At the PBEsol level, C_{N} in Zr3InN (space group Cmcm, No. 63) (1 in 6) shows a density of electronic states g(E) within roughly 0.4 eV on either side of the Fermi level of 0.615 states/eV per atom.
According to MS0, Ir substituting for Rh in TiRhAl5 (space group P4/mmm) (1 in 4) has a density of electronic states g(E) within roughly 0.4 eV on either side of the Fermi level of 0.375 states/eV per atom.
At the TASK level, V_{Yb}^× in YbPd (space group Pm-3m, No. 221) (32-atom cell) shows a density of electronic states g(E) within roughly 0.4 eV on either side of the Fermi level of 0.353 states/eV per atom.
At the r2SCAN level, V_{Ir}^× in IrPtCuAl (space group F-43m, No. 216) (32-atom cell) shows a density of electronic states g(E) within roughly 0.4 eV on either side of the Fermi level of 0.387 states/eV per atom.
According to HSE12s, C15 NbCo2 has a density of electronic states g(E) within roughly 0.4 eV on either side of the Fermi level of 0.689 states/eV per atom.
According to OFR2, Bi_{Mn} (12-fold site) in Mn4N (space group Pm-3m, No. 221) (12.5% Bi) has a density of electronic states g(E) within roughly 0.4 eV on either side of the Fermi level of 1.110 states/eV per atom, a spin polarisation in the vicinity of the Fermi level of 14.24 %, a net spin magnetization integrated over the cell of 11.52 Bohr magnetons and a highest spin moment of any atom of 3.748 Bohr magnetons.
According to r²SCAN+SOC, Au7Cu2 (space group P-62m, No. 189) (remark: doubtful) has a density of electronic states g(E) within roughly 0.4 eV on either side of the Fermi level of 0.320 states/eV per atom.
At the r²SCAN+rVV10 level, RuNiCu2Al4 (space group Amm2, No. 38) shows a density of electronic states g(E) within roughly 0.4 eV on either side of the Fermi level of 0.295 states/eV per atom.